Calculations on rhombohedral TaNb5C3 (R3) with vdW-DF2 yield a density of states within about 0.4 eV of the Fermi level of 0.461 states/eV per atom.

Calculations on a Bi(Pd) center (11-fold site) in trigonal Pd2Ge (P31m) (1-in-18 replacement) with optB88-vdW yield a density of states within about 0.4 eV of the Fermi level of 0.254 states/eV per atom.

With GGA-PBEsol, we obtain for an In(Si) center in orthorhombic Mo4C3Si (Pmm2) (1-in-4 replacement) a density of states within about 0.4 eV of the Fermi level of 0.410 states/eV per atom.

Calculations on a W(V) center in hexagonal vanadium diboride (with 12.5% tungsten) with LDA+SOC yield a density of states within about 0.4 eV of the Fermi level of 0.411 states/eV per atom.

Calculations on Pt substituting for Au (11-fold site) in Au4Ag7 (P-6m2) (1 in 16) with optB88-vdW yield a density of states within about 0.4 eV of the Fermi level of 0.284 states/eV per atom.

With HSE12s, we obtain for MgZnGaAl2 (I4mm) a density of states within about 0.4 eV of the Fermi level of 0.206 states/eV per atom.

With rVV10, we obtain for Nb2W5C7 (P-6m2) a density of states within about 0.4 eV of the Fermi level of 0.358 states/eV per atom.

With GGA-PBEsol, we obtain for a neutral Sc vacancy in ScHf2Ga9 (P4/mmm) (48-atom cell) a density of states within about 0.4 eV of the Fermi level of 0.345 states/eV per atom.

With vdW-DF-cx, we obtain for a neutral Ge vacancy (6-fold site) in Ni6HfGe4 (P-6m2) (33-atom cell) a density of states within about 0.4 eV of the Fermi level of 0.558 states/eV per atom.

With HSE06, we obtain for Ge substituting for As (site 1 of 2) in In4NAs3 (Amm2) (1 in 12) a density of states within about 0.4 eV of the Fermi level of 0.159 states/eV per atom.

Calculations on a Sc(Nb) center in tetragonal YNbSi (P4/nmm) (1-in-8 replacement) with HSE06 yield a density of states within about 0.4 eV of the Fermi level of 0.619 states/eV per atom.

With r²SCAN, we obtain for orthorhombic MoNbSe4 (Pmma) a density of states within about 0.4 eV of the Fermi level of 0.529 states/eV per atom.

Calculations on tetragonal Ni6AuCu2Sn3 (I4/mmm) with HSE06 yield a density of states within about 0.4 eV of the Fermi level of 0.370 states/eV per atom.

With OFR2, we obtain for orthorhombic Pd5Au2Ag (Pbam) a density of states within about 0.4 eV of the Fermi level of 1.113 states/eV per atom.

Calculations on tetragonal Ti2In5 (P4/mbm) with optB88-vdW yield a density of states within about 0.4 eV of the Fermi level of 0.688 states/eV per atom.

With optB88-vdW, we obtain for a neutral Y vacancy (next to 3 As, 2 P and 1 S) in Y8As4P3S (R-3m) (32-atom cell) a density of states within about 0.4 eV of the Fermi level of 0.227 states/eV per atom.

With HISS, we obtain for YPd5Ga (P4/mmm) a density of states within about 0.4 eV of the Fermi level of 0.221 states/eV per atom.

Calculations on orthorhombic Li2ZrCoCu2Al3 (Amm2) with HSE06 yield a density of states within about 0.4 eV of the Fermi level of 0.405 states/eV per atom.

With r2SCAN+SOC, we obtain for a neutral Ta(i) center in trigonal Ta3TiC2Sn2 (P3m1) (32-atom supercell) a density of states within about 0.4 eV of the Fermi level of 0.482 states/eV per atom.

Calculations on a neutral Vac(Br) center (site 2 of 2) in monoclinic WTlOBr4 (C2/m) (28-atom supercell) with r²SCAN yield a density of states within about 0.4 eV of the Fermi level of 0.581 states/eV per atom.

Calculations on a Sc(Zr) center (site 4 of 6) in monoclinic Zr10IrSb5 (C2) (1-in-20 replacement) with r²SCAN yield a density of states within about 0.4 eV of the Fermi level of 0.745 states/eV per atom.

Calculations on cubic HfU3N4 (Pm-3m) with LDA yield a density of states within about 0.4 eV of the Fermi level of 1.402 states/eV per atom, a spin polarisation near the Fermi level of 23.43 %, a shear modulus (Hill average) of 107.7 GPa, a Young's modulus (Hill average) of 284.5 GPa, a highest zone-centre vibration of the computed cell of 464.2 cm⁻¹ and a largest spin moment on one atom of 0.542 μB.

With HSE06, we obtain for tetragonal cerium ditelluride (P4/nmm) (remark: doubtful: the run may have ended in a false, metastable or unconverged electronic or spin state) a density of states within about 0.4 eV of the Fermi level of 0.875 states/eV per atom and a spin polarisation near the Fermi level of 87.28 %.

With GGA-PBEsol, we obtain for orthorhombic Hf3Zr3CN5 (Pmm2) a density of states within about 0.4 eV of the Fermi level of 0.271 states/eV per atom.

Calculations on a Cl(O) center in cubic uranous oxide (Fm-3m) (1-in-16 replacement) with r²SCAN (remark: doubtful: the cells may be in different spin or electronic states, so their differences needn't come from the stated change) yield a density of states within about 0.4 eV of the Fermi level of 0.643 states/eV per atom and a spin polarisation near the Fermi level of 99.89 %.

Calculations on hexagonal ScPd6Sn2 (P-62m) with r²SCAN yield a density of states within about 0.4 eV of the Fermi level of 0.289 states/eV per atom.

With GGA-PBEsol, we obtain for a neutral Va(C) center (site 2 of 3) in trigonal Ta4V2C3 (P3m1) (36-atom supercell) a density of states within about 0.4 eV of the Fermi level of 0.575 states/eV per atom.

With HSEsol, we obtain for a neutral Pd(Mg) center (14-fold site) in rhombohedral Mg4Pt2PdAg (R-3m) (32-atom supercell) a density of states within about 0.4 eV of the Fermi level of 0.266 states/eV per atom.

With r2SCAN+SOC, we obtain for a neutral S(Ge) center in rhombohedral Y8Ge3PS4 (R-3m) (32-atom supercell) a density of states within about 0.4 eV of the Fermi level of 0.231 states/eV per atom.

With r2SCAN+SOC, we obtain for Si substituting for Ge in Y4Ge2N (I4/mmm) (1 in 10) a density of states within about 0.4 eV of the Fermi level of 0.577 states/eV per atom.

Calculations on a Lu(Y) center in rhombohedral CaY2Al9 (R-3m) (1-in-8 replacement) with GGA-PBEsol yield a density of states within about 0.4 eV of the Fermi level of 0.455 states/eV per atom.

With HSEsol, we obtain for a neutral B(Fe) center (site 1 of 3) in hexagonal Fe7B3 (P6_3mc) (40-atom supercell) a density of states within about 0.4 eV of the Fermi level of 0.271 states/eV per atom, a spin polarisation near the Fermi level of -29.06 %, a net spin moment of the cell of 66.85 μB and a largest spin moment on one atom of 2.867 μB.